Calculated properties

α-cristobalite SiO2(101) with 4.9 single silanols per nm², reaction O-H* + O-AlMe(OiPr)* → (O)2Al(OiPr)* + CH4 (later ligand exchange; following O-H* + AlMe2(OiPr) → O-AlMe(OiPr)* + CH4; the grafted Al is bonded to one O and one OH of the surface), 1.63 nm² cell; HSE06-D3(BJ)//r²SCAN+rVV10; calculated initial band gap E$_{g}$ of the thin slab with its surface states: 6.22 eV; E$_{HOMO}$ − E$_{vac}$ of the slab before the reaction step: -7.50 eV; vacuum-referenced LUMO level of the slab prior to the reaction: -1.28 eV; calculated thin-slab band gap including surface states at the transition state: 6.61 eV; calculated thin-slab E$_{g}$ including surface states after reaction and desorption of any gaseous byproduct: 6.78 eV; highest occupied orbital energy E$_{HOMO}$ of the reacted slab (vacuum level at zero, any gaseous product desorbed): -7.97 eV